[LDA on r²SCAN+rVV10 geometries] substrate-free HfO2 film 5 cation layers thick, cut parallel to the (101) plane of the tetragonal P42/nmc crystal, indexed on a 3.6 × 3.6 × 5.2 Å cell, with 1 × (O replaced by 2 F) on each face per 45 Å² cell (remark: not checked against measurements): energy of the crystal that it was cut from relative to the bulk monoclinic (P21/c) phase = 114.6 meV per cation
[LDA on r²SCAN+rVV10 geometries] substrate-free Hf0.5Zr0.5O2 film 4 cation layers thick, cut parallel to the (001) plane of the tetragonal P42/nmc crystal, indexed on a 3.6 × 3.6 × 5.2 Å cell, Hf and Zr in alternate planes, in-plane lattice relaxed, with areas as cut, bare (remark: not checked against measurements): energy of the crystal that it was cut from relative to the bulk monoclinic (P21/c) phase = 84.5 meV per cation
[LDA on r²SCAN+rVV10 geometries] substrate-free ZrO2 film 6 cation layers thick, cut parallel to the (001) plane of the tetragonal P42/nmc crystal, indexed on a 3.6 × 3.6 × 5.2 Å cell, with 1 × (O replaced by 2 F) on each face per 26 Å² cell (remark: not checked against measurements): energy of the crystal that it was cut from relative to the bulk monoclinic (P21/c) phase = 54.7 meV per cation